DFT-r2SCAN run on AgIrTeO6 [#163] finished: rms displacement along one axis at 298 K (Ag) = 0.099 Å, rms displacement along one axis at 298 K (Ir) = 0.077 Å, rms displacement along one axis at 298 K (Te) = 0.081 Å, rms displacement along one axis at 298 K (O) = 0.097 Å